Calculated properties

Task: estimate the r²SCAN result for Cs2AgAu (Amm2).
Answer: mean Bader basin volume V_Bader of Cs 43.2 Å^3, mean Bader basin volume V_Bader of Ag 38.9 Å^3 and mean Bader basin volume V_Bader of Au 42.4 Å^3

Q: What does r2SCAN+rVV10 give for C3H6KNO5 (P21/c)?
A: The mean Bader basin volume V_Bader of K is 19.5 Å^3, the mean Bader basin volume V_Bader of C is 6.0 Å^3, the mean Bader basin volume V_Bader of O is 16.9 Å^3, the mean Bader basin volume V_Bader of N is 12.2 Å^3 and the mean Bader basin volume V_Bader of H is 3.4 Å^3.

Q: What does r²SCAN give for fcc Cu?
A: The mean Bader basin volume V_Bader of Cu is 11.4 Å^3.

Q: What does r²SCAN give for CrPd5Au2 (I4/mmm)?
A: The mean Bader basin volume V_Bader of Cr is 11.0 Å^3, the mean Bader basin volume V_Bader of Pd is 15.5 Å^3 and the mean Bader basin volume V_Bader of Au is 17.8 Å^3.

Q: What does r²SCAN give for CaZn11 (I41/amd)?
A: The mean Bader basin volume V_Bader of Ca is 14.3 Å^3 and the mean Bader basin volume V_Bader of Zn is 15.6 Å^3.

Q: What does r2SCAN+rVV10 give for BaSn2Sb2 (R-3m)?
A: The mean Bader basin volume V_Bader of Ba is 29.7 Å^3, the mean Bader basin volume V_Bader of Sn is 39.4 Å^3 and the mean Bader basin volume V_Bader of Sb is 42.4 Å^3.

Q: What does r2SCAN+rVV10 give for bayerite (Al(OH)3)?
A: The mean Bader basin volume V_Bader of Al is 3.2 Å^3, the mean Bader basin volume V_Bader of O is 13.7 Å^3 and the mean Bader basin volume V_Bader of H is 1.8 Å^3.

Task: estimate the r²SCAN result for La2Zn5Al (Cmcm).
Answer: mean Bader basin volume V_Bader of La 23.5 Å^3, mean Bader basin volume V_Bader of Zn 19.9 Å^3 and mean Bader basin volume V_Bader of Al 21.4 Å^3

Task: estimate the r²SCAN result for Na4OIBr (I4mm).
Answer: mean Bader basin volume V_Bader of Na 9.7 Å^3, mean Bader basin volume V_Bader of O 21.6 Å^3, mean Bader basin volume V_Bader of I 54.1 Å^3 and mean Bader basin volume V_Bader of Br 46.6 Å^3

Task: estimate the r²SCAN result for ScFe4Al (F-43m).
Answer: mean Bader basin volume V_Bader of Sc 10.4 Å^3, mean Bader basin volume V_Bader of Fe 14.7 Å^3 and mean Bader basin volume V_Bader of Al 13.1 Å^3

Task: estimate the r²SCAN result for YbAl3CmO7 (Cmm2).
Answer: mean Bader basin volume V_Bader of Yb 15.2 Å^3, mean Bader basin volume V_Bader of Al 3.5 Å^3, Bader basin volume averaged over Cm sites 17.7 Å^3 and mean Bader basin volume V_Bader of O 15.7 Å^3

Task: estimate the r²SCAN result for TiAlGe (P4/nmm).
Answer: mean Bader basin volume V_Bader of Ti 11.6 Å^3, mean Bader basin volume V_Bader of Al 11.4 Å^3 and mean Bader basin volume V_Bader of Ge 26.8 Å^3

Q: What does r2SCAN+rVV10 give for Cu2GaAlTe4 (I-4)?
A: The mean Bader basin volume V_Bader of Cu is 16.8 Å^3, the mean Bader basin volume V_Bader of Ga is 18.1 Å^3, the mean Bader basin volume V_Bader of Al is 8.7 Å^3 and the mean Bader basin volume V_Bader of Te is 38.8 Å^3.

Task: estimate the r²SCAN result for Zr4Re2N (Fd-3m).
Answer: mean Bader basin volume V_Bader of Zr 14.2 Å^3, mean Bader basin volume V_Bader of Re 25.3 Å^3 and mean Bader basin volume V_Bader of N 12.6 Å^3

Q: What does r²SCAN give for Tm2Co3Si5 (C2/c)?
A: The mean Bader basin volume V_Bader of Tm is 13.9 Å^3, the mean Bader basin volume V_Bader of Co is 13.9 Å^3 and the mean Bader basin volume V_Bader of Si is 14.6 Å^3.

Q: What does r2SCAN+rVV10 give for B4O5F2 (C2/m)?
A: The mean Bader basin volume V_Bader of B is 1.5 Å^3, the mean Bader basin volume V_Bader of O is 16.7 Å^3 and the mean Bader basin volume V_Bader of F is 15.7 Å^3.